Simulation summary

crystal; space group; case; method; remark; result
BiIn2SbTe6; -; neutral Te vacancy (V_Te) (site 5 of 6) in a sheet, supercell of 20 atoms; HSE03; -; "calculated largest eigenvalue gap in the neighborhood of the Fermi level 0.523 eV; calculated energy of the lowest unoccupied state relative to the highest occupied state 0.523 eV"
AgVO3; P1, No. 1; Nb replacing vanadium (Nb_V) (site 3 of 4), 1-in-8 replacement; HSE06; doubtful: the cells may differ in a second way, such as a distortion that only some of them made, so their differences needn't come from the stated change; "calculated largest eigenvalue gap in the neighborhood of the Fermi level 3.267 eV; calculated energy of the lowest unoccupied state relative to the highest occupied state 3.267 eV"
Rb3SbF6; R3; Cl substituting for F (site 1 of 2), 1 in 24; HSE06; -; "calculated largest eigenvalue gap in the neighborhood of the Fermi level 5.367 eV; calculated energy of the lowest unoccupied state relative to the highest occupied state 5.367 eV"
Ca3Fe3Si2SbO14; P321; neutral Si vacancy, 46-atom cell; HSE06; "not the ground state; doubtful"; "calculated largest eigenvalue gap in the neighborhood of the Fermi level 1.680 eV; calculated energy of the lowest unoccupied state relative to the highest occupied state 1.680 eV; net magnetic moment of the simulation cell (spin only) 26 μB; largest single-site spin moment (m_max) 4.180 μB"
fergusonite LuNbO4; C2/c, No. 15; Ag replacing Nb (Ag_Nb), 1-in-4 replacement; PBEsol; -; "calculated largest eigenvalue gap in the neighborhood of the Fermi level 2.169 eV; calculated energy of the lowest unoccupied state relative to the highest occupied state 0.679 eV"
Cs3MnI5; I4/mcm; neutral I interstitial, 36-atom cell; HSE06; -; "calculated largest eigenvalue gap in the neighborhood of the Fermi level 2.766 eV; calculated energy of the lowest unoccupied state relative to the highest occupied state 1.115 eV; net magnetic moment of the simulation cell (spin only) 19 μB; largest single-site spin moment (m_max) 4.592 μB"
K2Se5; C2/m, No. 12; neutral Se vacancy (V_Se) (4-fold site), supercell of 28 atoms; HSE06; -; "calculated largest eigenvalue gap in the neighborhood of the Fermi level 1.175 eV; calculated energy of the lowest unoccupied state relative to the highest occupied state 0.000 eV"
In3Al2N3P2; Cm, No. 8; neutral In vacancy (V_In) (site 2 of 3), supercell of 30 atoms; HSE06; -; "calculated largest eigenvalue gap in the neighborhood of the Fermi level 1.225 eV; calculated energy of the lowest unoccupied state relative to the highest occupied state 0.000 eV"